Formula; Method; Remark; Energy of substitutional Ti relative to the lowest-energy Ti configuration there [eV]; Energy of the Ti_Cu–V_Cu pair relative to the most stable Ti state there [eV]; ΔE of the Ti interstitial or interstitialcy vs. the most stable Ti configuration there [eV]
Ti diffusion along the Σ5 (210)[001] symmetric tilt grain boundary in fcc Cu; PBEsol; the same calculation in r2SCAN missed its lab check; 0.01; 0.00; 0.14